Computed values

Crystal	Space group	Case	Method	Remark	Result
TaRu<sub>7</sub>	#187	As in dilute solid solution	r2SCAN meta-GGA	it replaces Ru; with a chemical potential of 0.0 eV for the replaced atom	enthalpy of dissolution of the solute from its elemental form -0.26 eV
BaNi<sub>9</sub>As<sub>5</sub>	#194	Si in dilute solid solution	r2SCAN meta-GGA	it replaces As; with a chemical potential of -1.15 eV for the replaced atom	enthalpy of dissolution of the solute from its elemental form -1.49 eV
EuZn<sub>2</sub>Ge<sub>2</sub>	#129	As in dilute solid solution	r2SCAN meta-GGA	it replaces Ge; with a chemical potential of -0.06 eV for the replaced atom	enthalpy of dissolution of the solute from its elemental form -0.53 eV
tetragonal Fe<sub>2</sub>B	-	dilute Y<sub>Fe</sub> center	r2SCAN meta-GGA	with a chemical potential of -0.19 eV for the replaced atom	enthalpy of dissolution of the solute from its elemental form 3.32 eV
hexagonal Mn<sub>3</sub>Sn	#194	Sc in dilute solid solution	r2SCAN meta-GGA	it replaces Mn; with a chemical potential of 0.0 eV for the replaced atom	enthalpy of dissolution of the solute from its elemental form -0.66 eV
Ti2GaC MAX phase	P63/mmc	dilute As solute	r2SCAN meta-GGA	it replaces Ga; with a chemical potential of -0.89 eV for the replaced atom	enthalpy of dissolution of the solute from its elemental form -1.84 eV
L12 Cu<sub>3</sub>Ag	-	Ta in dilute solid solution	r2SCAN meta-GGA	it replaces Ag; with a chemical potential of 0.0 eV for the replaced atom	enthalpy of dissolution of the solute from its elemental form 0.71 eV
NbSiAs	P4/nmm	dilute B solute on Si's site	r2SCAN meta-GGA	with a chemical potential of -0.35 eV for the replaced atom	enthalpy of dissolution of the solute from its elemental form 0.62 eV
La<sub>5</sub>Ir<sub>2</sub>	#15	Si in dilute solid solution	r2SCAN meta-GGA	it replaces Ir; with a chemical potential of -2.08 eV for the replaced atom	enthalpy of dissolution of the solute from its elemental form -1.47 eV
TiAl3	I4/mmm	dilute Au solute	r2SCAN meta-GGA	it replaces Al; with a chemical potential of -0.34 eV for the replaced atom	enthalpy of dissolution of the solute from its elemental form -0.60 eV
tetragonal Mo<sub>2</sub>N	-	W in dilute solid solution	r2SCAN meta-GGA	it replaces Mo; with a chemical potential of 0.0 eV for the replaced atom	enthalpy of dissolution of the solute from its elemental form 0.23 eV
ZrRh	#62	V in dilute solid solution	r2SCAN meta-GGA	it replaces Zr; with a chemical potential of -0.84 eV for the replaced atom	enthalpy of dissolution of the solute from its elemental form 0.72 eV
TiTaN2	P4/mmm	dilute Al solute	r2SCAN meta-GGA	it replaces Ta; with a chemical potential of -1.56 eV for the replaced atom	enthalpy of dissolution of the solute from its elemental form -1.98 eV
Sc<sub>4</sub>GeS<sub>2</sub>	#63	P in dilute solid solution	r2SCAN meta-GGA	it replaces Ge; with a chemical potential of -2.45 eV for the replaced atom	enthalpy of dissolution of the solute from its elemental form -3.62 eV
4H-Ag	P63/mmc	dilute Sc solute	r2SCAN meta-GGA	it replaces Ag	enthalpy of dissolution of the solute from its elemental form -0.53 eV; solution energy referenced to the solute chemical potential at saturation 0.40 eV; volume change 3.2 Å³ per solute atom
TiSi2-type TiGe<sub>2</sub>	-	Fe in dilute solid solution	r2SCAN meta-GGA	it replaces Ge; with a chemical potential of 0.0 eV for the replaced atom	enthalpy of dissolution of the solute from its elemental form 1.03 eV
zeta-Fe2N-type W<sub>2</sub>C	-	dilute Ca<sub>W</sub> center	r2SCAN meta-GGA	with a chemical potential of 0.0 eV for the replaced atom	enthalpy of dissolution of the solute from its elemental form 1.18 eV
CoGa<sub>3</sub>	#136	Sn in dilute solid solution	r2SCAN meta-GGA	it replaces Ga; with a chemical potential of -0.14 eV for the replaced atom	enthalpy of dissolution of the solute from its elemental form 0.60 eV
CeZn3	Pnma	dilute Fe solute	r2SCAN meta-GGA	it replaces Zn; with a chemical potential of -0.3 eV for the replaced atom	enthalpy of dissolution of the solute from its elemental form 0.82 eV
Fe3C-type Pd<sub>3</sub>Si	-	Rh in dilute solid solution	r2SCAN meta-GGA	it replaces Pd; with a chemical potential of -0.38 eV for the replaced atom	enthalpy of dissolution of the solute from its elemental form -0.19 eV
Cr<sub>5</sub>Ge<sub>3</sub>	#140	As in dilute solid solution	r2SCAN meta-GGA	it replaces Ge; with a chemical potential of -0.03 eV for the replaced atom	enthalpy of dissolution of the solute from its elemental form -0.34 eV
tetragonal Mo<sub>5</sub>Si<sub>3</sub>	#140	Sb in dilute solid solution	r2SCAN meta-GGA	it replaces Si; with a chemical potential of -0.75 eV for the replaced atom	enthalpy of dissolution of the solute from its elemental form 1.55 eV
eta2-CuAl	-	Mn in dilute solid solution	r2SCAN meta-GGA	it replaces Cu; with a chemical potential of -0.32 eV for the replaced atom	enthalpy of dissolution of the solute from its elemental form 0.06 eV
Sc<sub>2</sub>RuAl<sub>3</sub>	#194	Mn in dilute solid solution	r2SCAN meta-GGA	it replaces Ru; with a chemical potential of -1.65 eV for the replaced atom	enthalpy of dissolution of the solute from its elemental form -0.52 eV
ThSi2-type YSi2	I41/amd	dilute Sc solute	r2SCAN meta-GGA	it replaces Y; with a chemical potential of -1.93 eV for the replaced atom	enthalpy of dissolution of the solute from its elemental form -1.20 eV
Sc<sub>3</sub>Fe<sub>2</sub>Si<sub>3</sub>	#63	Ga in dilute solid solution	r2SCAN meta-GGA	it replaces Si; with a chemical potential of -1.07 eV for the replaced atom	enthalpy of dissolution of the solute from its elemental form -0.34 eV
BaNb<sub>7</sub>O<sub>9</sub>	#123	Ir in dilute solid solution	r2SCAN meta-GGA	it replaces O; with a chemical potential of -4.47 eV for the replaced atom	enthalpy of dissolution of the solute from its elemental form 3.05 eV
Y<sub>3</sub>Rh	#62	S in dilute solid solution	r2SCAN meta-GGA	it replaces Rh; with a chemical potential of -2.08 eV for the replaced atom	enthalpy of dissolution of the solute from its elemental form -3.98 eV
CuAl2-type Cr<sub>2</sub>B	-	Si in dilute solid solution	r2SCAN meta-GGA	it replaces Cr; with a chemical potential of 0.0 eV for the replaced atom	enthalpy of dissolution of the solute from its elemental form 0.06 eV
δ-WN	-	dilute O<sub>N</sub> center	r2SCAN meta-GGA	with a chemical potential of -0.94 eV for the replaced atom	enthalpy of dissolution of the solute from its elemental form -1.11 eV
tetragonal WSi<sub>2</sub>	#139	Ru in dilute solid solution	r2SCAN meta-GGA	it replaces W; with a chemical potential of -0.94 eV for the replaced atom	enthalpy of dissolution of the solute from its elemental form -0.52 eV
ScAu	Pm-3m	dilute Nb solute	r2SCAN meta-GGA	it replaces Sc; with a chemical potential of -0.8 eV for the replaced atom	enthalpy of dissolution of the solute from its elemental form 0.91 eV